[r2SCAN+SOC] Ir-Co-Al compound Ir2CoAl3 [P4/mmm]: net moment = 0.07 μB per atom
[HSE] MgNiO2 [Pmmm], -3% uniaxial strain along [001]: net moment = 0.00 μB per atom
[GGA-PBEsol] triiron silicide [I4/mmm]: net moment = 1.18 μB per atom [experiment: Fe3Si (DO3, Fm-3m): saturation moment per atom 1.2 μB (extrapolated to 0 K)]
[r²SCAN] MnIrCoGe [F-43m], at 6 GPa: net moment = 1.25 μB per atom
[TM] TiNi3 [Pm-3m], on the lattice of TiIr3: net moment = 0.00 μB per atom
[PBEsol+SOC] Mn-Rh-Al compound MnRh2Al3 [P4/mmm], +0.75% (001) biaxial strain: net moment = 0.36 μB per atom
[LDA+U] manganese zinc sulfide (MnZnS2) [P-4m2]: net moment = 0.00 μB per atom
[LDA] manganese zinc germanide (MnZnGe) [P4/nmm] (remark: not the ground state): net moment = 0.67 μB per atom
[optB86b-vdW] Sc-Rh-Co-Cd compound ScRhCoCd [Imm2]: net moment = 0.00 μB per atom
[GAM] gold cobalt nickel oxide (Au3CoNi2O6) [C2/m] (remark: not the ground state): net moment = 0.17 μB per atom
[CAM-B3LYP] MnBeZn2O4 [I-42m], -2.4% uniaxial strain along [110]: net moment = 0.62 μB per atom
[r2SCAN+rVV10] manganese disulfide [R-3m], +2.4% (0001) biaxial strain: net moment = 1.00 μB per atom
[rVV10] nickel iron selenide (NiFeSe2) [P-4m2] (remark: not the ground state): net moment = 0.42 μB per atom
[PBEsol+U] lithium iron chloride (LiFeCl4) [I-4]: net moment = 0.83 μB per atom
[SCAN+rVV10] NiRe2O8 [P-3m1], +1% biaxial strain in the (0001) plane: net moment = 0.18 μB per atom
[vdW-DF2] Ti-Rh-Ag compound Ti3Rh2Ag [P4/mmm]: net moment = 0.16 μB per atom
[TASK] Fe3Ni4Ge [P4/mmm], at 8 GPa: net moment = 1.38 μB per atom
[HISS] Ti-Pd-Al compound Ti2PdAl3 [R-3m]: net moment = 0.47 μB per atom
[r²SCAN] MnNi2Al3 [P4/mmm]: net moment = 0.49 μB per atom
[mTASK] silver copper fluoride (AgCuF6) [P312]: net moment = 0.00 μB per atom
[r²SCAN] iron gold fluoride (FeAuF6) [R-3], -1.6% (10-10) biaxial strain: net moment = 0.38 μB per atom
[HSE] barium chromium nickel arsenide (BaCrNiAs2) [I-4m2], external pressure of 16 GPa (remark: doubtful): net moment = 0.40 μB per atom
[OFR2] CuAl2-type iron digermanide: net moment = 0.45 μB per atom
[HSE] praseodymium manganese silicide (PrMnSi) [P4/nmm]: net moment = 1.45 μB per atom